Calculated properties

Al2IrCa (space group No. 63) by a calculation of the electrons' pair interaction (RPA screening on LDA's bands, with Morel-Anderson retardation) -> Morel–Anderson pseudopotential for 25 meV phonons 0.10